[a collision-limit estimate on ωB97M-V//PBE0-D3(BJ)] gas-phase reaction ZrCl2(NMe2)2 → ZrCl2(NMe2) + NMe2 (remark: not checked against measurements): upper limit of log10 k∞ (k∞ in s⁻¹) at 200 °C = -21.4, upper limit of log10 k∞ (k∞ in s⁻¹) at 300 °C = -14.3, upper limit of log10 k∞ (k∞ in s⁻¹) at 400 °C = -9.4
[HSE06-D3(BJ)//r²SCAN+rVV10] α-quartz SiO2(10-10) with 7.6 vicinal silanols per nm², reaction O-H* + SiMe3(NMe2) → O-SiMe3* + HNMe2 (first ligand exchange), 1.31 nm² surface cell (remark: r2SCAN+rVV10 missed its lab check on barriers; a barrierless path may exist; a higher saddle may lie on the way; a lower path may exist; other bonds change too; the saddle covers only a later part of the step): reverse barrier height with respect to the products in their adsorbed state = 1.81 eV, overall energy barrier including desorption (largest rise from any state to a later one) = 1.00 eV
[r2SCAN] Hf0.5Zr0.5O2:Y (Pca2₁, 6.25% cation-site substitution, 1.56% of O sites vacant for charge balance), (001) film, in-plane biaxial strain -1%, a single quasi-random Hf15Zr15Y2O63 configuration (remark: not checked against measurements): mean static dielectric constant at fixed strain = 22.7, out-of-plane static dielectric constant at fixed strain = 24.8, one third of the trace of the optical dielectric tensor = 4.80, static dielectric constant for E ∥ a (long axis), clamped cell = 19.7, constant-strain static dielectric constant, b-axis component = 23.6, static dielectric constant along the polar c axis at fixed strain = 24.8
[RPBE//rev-vdW-DF2] reaction cyclo[CCCHCHCH]* → CCHCHCHC* on Si-terminated C49-TiSi2(021) (axes a < c < b) (remark: not checked against measurements): reaction energy for separately adsorbed reactants and products = 0.23 eV
[r²SCAN+rVV10//rev-vdW-DF2] Cu(hfac)2 adsorbed on Al-terminated θ-CuAl2(001) precovered with 15.9 Al per nm², 1.83 nm² cell, hfac: hexafluoroacetylacetonate (remark: the same calculation in rev-vdW-DF2 missed its lab check on clean surfaces; it may split as it lands; it binds differently on the clean surface): weakening of adsorption relative to the clean surface (positive if weaker) = 1.78 eV
[HSE06//r²SCAN+rVV10] initially bare GaAs(110), after adsorbing 8.9 HF per nm², 1.35 nm² cell (remark: r2SCAN+rVV10 missed its lab check on level shifts): shift of the vacuum level from the unmodified surface, relative to the potential deep in the slab = 1.07 eV
[PBE0-D3(BJ)//ωB97X-D3(BJ)] the gas-phase dissociative ionization e⁻ + Zn(OiPr)2 → Zn(OiPr) + OiPr⁺ (rearranged) + 2 e⁻ (remark: not checked against measurements): minimum energy thermochemically required for the reaction at 0 K = 9.12 eV
[ωB97M-V without VV10//ωB97X-D3(BJ)] gaseous GeO(OH)2, name: dihydroxooxogermanium: μ_tot = 1.55 D
[RPBE ΔSCF on r²SCAN+rVV10 geometries] pristine tungsten (110) substrate, O atom (in C2H5O; bonded to C, and to W of the surface) of reacted Si(OEt)4 (split into C6H15O3Si (on W) and C2H5O (on W)), areal coverage of 0.88 per square nanometer (remark: not checked against measurements; other products may be lower): core-level O 1s binding-energy shift (relative to O bonded to C and Si in gaseous Si(OEt)4, after adding the adsorbate-free surface's work function) = -1.67 eV
[HSE06] β-Si3N4, pair made of boron replacing silicon and phosphorus replacing silicon, +1 charge state, S = 1/2, symmetry close to C1: summed spin population Σρ(B) = -0.01 electrons, summed spin population Σρ(N) = 1.01 electrons, summed spin population Σρ(P) = 0.00 electrons, summed spin population Σρ(Si) = 0.00 electrons
[r2SCAN] 4H-SiC (P63mc), Al_i migration, path: the lowest for long-range travel within one plane, charge +3 (remark: not checked against measurements): ΔP_min, lowest principal value of the transition-state elastic dipole tensor less the orientational average of the ground-state one (P > 0 for expansion) = -6.5 eV, middle principal value of the elastic dipole difference between the transition state and the orientational average of the ground state, positive for expansion = 0.4 eV, largest eigenvalue of ΔPij = Pij(saddle) − ⟨Pij(ground state)⟩ averaged over orientations (positive for lattice expansion) = 12.1 eV
[HSE06 on r²SCAN geometries] added Cu atom in a-GeSe, defect charge 0, energetically preferred site of each cell, arithmetic mean over cells (remark: not checked against measurements; a learned potential made the glass; charge or spin leaves the guest in some cells): solution energy referenced to the isolated Cu atom = -2.88 eV
[HSE06 at r²SCAN's lattice] wurtzite AlN (P63mc), pair made of oxygen replacing nitrogen and hydrogen in an interstitial position, charge 0, Cs symmetry, local vibrational mode: the 3rd highest of 3: harmonic vibrational frequency = 1279 cm⁻¹
[r²SCAN with semicore states] amorphous mixed oxide of indium, gallium and zinc in the atomic proportions 4:2:3, Zn atom (bonded to 4 O at 1.86 to 2.13 Å), pristine structure from quench run 3 (remark: such values missed their lab check; a learned potential made the glass): ⁶⁷Zn quadrupole coupling C_Q (eQV_zz/h) = 26.7 MHz
[HSE06] an O vacancy in amorphous In-Zn oxide (In:Zn = 1:1), mean over samples, Fermi level at the conduction band minimum, against ½O2 (remark: a learned potential made the glass; not checked against measurements): formation energy of the energetically most favourable site, charge +2 = 1.50 eV, formation energy of the energetically most favourable site, charge 0 = 2.25 eV
[ωB97M-V//ωB97X-D3(BJ)] gaseous SnCl4(OH2), name: aquatetrachlorotin (remark: not checked against measurements): vertical IE = 11.38 eV, AIE = 10.30 eV, VEA = 1.06 eV, AEA (anion consists of loosely bound fragments) = 2.48 eV, VDE (anion optimizes to a loose complex of fragments) = 4.07 eV